Calculated properties

r2SCAN predicts that Zr₃NbAl₂N₂ [P3m1, #156] has a DOS within ~0.2 eV of EF of 0.457 states/eV per atom.